Compound  Space group  System  Functional  Largest spin moment on one atom [μB]
InMnVF6  P312, #149  -3.6% uniaxial strain along [11-20]  HSE06 hybrid DFT  4.643